formula; space group; case; functional; remark; change in unrelaxed cleavage energy per Ni atom with respect to the pristine crystal [eV]; theoretical cohesive strength for rigid-block separation [GPa]; relative change in peak traction with respect to the pure crystal [%]
AlN; P63mc; cleavage through a sheet of interstitial Ni in the (10-10) plane, wurtzite structure, 1.62 Ni per nm² or 1 per 4 primitive cells of the plane, neutral cell, cut between atomic planes 1.79 Å apart, with Al and N outermost on both sides; r²SCAN; not checked against measurements; -1.97; 38.3; -13.9